Computed values

Al3Ir intermetallic (P63/mmc), iridium vacancy; PBEsol + transition-state theory with r2SCAN vibrations (remark: the same calculation in r2SCAN missed its lab check on diffusion in compounds; a lower path may exist; may depend on the cell's size; may not be converged with the cell's size; the crystal distorts easily, so it may depend on the cell); log10 D_d ∥ c (defect diffusivity in cm²/s, T = 300 °C) -26.2
La adatom on the Si-terminated LaSi2(101) surface (ThSi2 structure), topmost atoms moved to the most favorable positions found, as-cut periodicity retained; RPBE + transition-state theory with r2SCAN vibrations (remark: the same calculation in r2SCAN missed its lab check on pure metals' adatoms; its lowest form is La on Si's site plus Si adatom; a lower path may exist; this form of the face wouldn't be stable in equilibrium); log10 of the defect diffusion coefficient in cm²/s at 300 °C perpendicular to [010] -10.5; log₁₀ δD (surface mass transport, cm³/s, 100 °C, across [010], stoichiometric) -39.0; log₁₀ δD (surface mass transport, cm³/s, 300 °C, across [010], stoichiometric) -28.7; log₁₀ δD (surface mass transport, cm³/s, 400 °C, across [010], stoichiometric) -25.9
MoSi2 (molybdenum disilicide) (I4/mmm), V_Mo–V_Si complex; r2SCAN + transition-state theory with r2SCAN vibrations (remark: this method missed its lab check on diffusion in compounds; a lower path may exist; uses lower magnetic states in which it wasn't relaxed); log10 D_d ∥ c (defect diffusivity in cm²/s, T = 300 °C) -42.3
WSi2 (tungsten disilicide) (I4/mmm), interstitial tungsten; RPBE + transition-state theory with r2SCAN vibrations (remark: the same calculation in r2SCAN missed its lab check on diffusion in compounds; its lowest form is W on Si's site plus Si interstitial; a lower path may exist); log10 D_d ∥ c (defect diffusivity in cm²/s, T = 300 °C) -23.5
Si adatom on Ni/Si-terminated δ-Ni2Si(101), non-reconstructed surface, lowest-γ termination; PBEsol + transition-state theory with r2SCAN vibrations (remark: the same calculation in r2SCAN missed its lab check on pure metals' adatoms); base-10 logarithm of the defect diffusion coefficient (cm²/s) parallel to [010] at 300 °C -9.7; log10 of the surface-layer thickness–diffusivity product for mass transport (δD, cm^3 s^-1), 100 °C, along [010], at exact stoichiometry -24.8; log10 of the surface-layer thickness–diffusivity product for mass transport (δD, cm^3 s^-1), 300 °C, along [010], at exact stoichiometry -19.9; log10 of the surface-layer thickness–diffusivity product for mass transport (δD, cm^3 s^-1), 400 °C, along [010], at exact stoichiometry -18.6